Calculated properties

Task: estimate the DFT (r2SCAN) result for orthorhombic V₅Ru₆Zn (space group No. 71).
Answer: formation enthalpy -0.3 eV per atom

Task: estimate the r2SCAN+U result for cubic Cs₄PbNp₃O₁₂ (space group No. 229).
Answer: formation enthalpy -2.6 eV per atom

Task: estimate the r2SCAN+rVV10 result for monoclinic AgW₂O₂F₉ (space group No. 13).
Answer: formation enthalpy -2.6 eV per atom

Q: What does DFT (r2SCAN) give for tetragonal ZrGeSb (space group No. 129)?
A: The formation enthalpy is -0.6 eV per atom.

Task: estimate the DFT (r2SCAN) result for Ti3Mo2Au (space group P4/mmm).
Answer: formation enthalpy -0.3 eV per atom

Q: What does DFT (r2SCAN) give for tetragonal TiPt₇Ge₂ (space group No. 139)?
A: The formation enthalpy is -0.6 eV per atom.

Q: What does DFT (r2SCAN) give for tetragonal SrY₄Mg₅ (space group No. 123)?
A: The formation enthalpy is -0.1 eV per atom.

Q: What does r2SCAN+rVV10 give for monoclinic Tl₅BiS₄ (space group No. 12)?
A: The formation enthalpy is -0.4 eV per atom.

Q: What does DFT (r2SCAN) give for orthorhombic ordered Hf₀.₅Zr₀.₅Ir (space group No. 63)?
A: The formation enthalpy is -1.0 eV per atom.

Task: estimate the DFT (r2SCAN) result for rhombohedral Th₂CP (space group No. 166).
Answer: formation enthalpy -1.1 eV per atom

Q: What does r2SCAN+rVV10 give for monoclinic Li₂PuSn₃Se₆ (space group No. 12)?
A: The formation enthalpy is -1.0 eV per atom.

Q: What does r2SCAN+rVV10 give for cubic Ti₄SnTe₈ (space group No. 216)?
A: The formation enthalpy is -0.7 eV per atom.